Calculated properties

Task: estimate the DFT (LDA) result for a (100)-oriented orthorhombic NiTiSi surface (film thickness 9.2 Å) (remark: doubtful: it includes the strain energy of another functional's geometry).
Answer: surface energy σ 3.08 J m-2

Task: estimate the optB86b-vdW result for Br substituting for S (site 3 of 4) in Sn2S2SeTe [P3m1] (1 in 12).
Answer: DOS within ~0.4 eV of E$_{F}$ 0.275 states/eV per atom

Task: estimate the DFT (LDA) result for a two-dimensional structure of monoclinic HfSeTe [Cm, no. 8] (2L) (remark: doubtful).
Answer: work function 5.09 eV

Task: estimate the SevenNet-0 (machine-learned potential) result for the point defect v$_\text{In}^{×}$ in rhombohedral GaInO$_{3}$ [R3c, no. 161] (40-atom simulation cell, with respect to the elemental phases).
Answer: formation energy 7.99 eV

Task: estimate the DFT (r2SCAN) result for the (11-20) surface of KCrS2 [R-3m] (3.6 Å film).
Answer: avg. NN distance r$_{NN}$ 2.519 Å, slab thickness between the outermost nuclei 2.658 Å and shortest interatomic contact 2.294 Å

Task: estimate the DFT (PBEsol) result for trigonal NiRu$_{2}$ [P-3m1, no. 164].
Answer: V/N 12.6 Å³/atom

Task: estimate the WC result for a (010)-oriented monoclinic Al$_{3}$Ga$_{2}$InAs$_{6}$ surface [Cm, no. 8] (film thickness 18.3 Å).
Answer: EA 4.17 eV

Task: estimate the DFT (PBEsol) result for the point defect In$_\text{Sn}$ in rhombohedral SnCdAs$_{2}$ [R-3m, no. 166] (on 1 of 7 sublattice sites).
Answer: substitution energy 0.12 eV